We ran r2SCAN+rVV10 on a shorted metal-ferroelectric-metal structure of Pca2_1 Hf₀.₅Zr₀.₅O₂(001) with Mo(110) as top and bottom electrodes (8 cation planes thick, ordered alloy, bcc Mo strained to fit the film, abrupt single-domain model, polarization counted from cubic fluorite, with Nb in place of all the outermost cations and 1/2 O added for each outermost cation at its top interface, polarized toward the top interface) (remark: not checked against measurements) and found that its Ez in the film (+z along the out-of-plane polarization) is 0.8 MV/cm.